Simulation summary

Compound, Symmetry, Theory, Interband contribution to ε_2 at 0.5 eV, Interband contribution to ε_2 at 0.75 eV, Interband contribution to ε_2 at 1 eV, Interband contribution to ε_2 at 1.25 eV, Interband contribution to ε_2 at 1.5 eV, Interband contribution to ε_2 at 2 eV
RuV₂Nb, "P4/mmm, tetragonal", r2SCAN, 78, 61, 55, 50, 53, 32